| Compound | Space group | Functional | Modulus of rigidity [GPa] | Elastic modulus (E) [GPa] |
|---|---|---|---|---|
| La3Cu2GaO9 | No. 165 | r2SCAN+U | 76 | 199 |